Calculated properties

LDA predicts that tetragonal AlGaTiGe (No. 129) has an enthalpy of formation of -0.4 eV/atom.
r²SCAN gives trigonal InLi$_2$ (No. 164) a bulk modulus B of 30 GPa.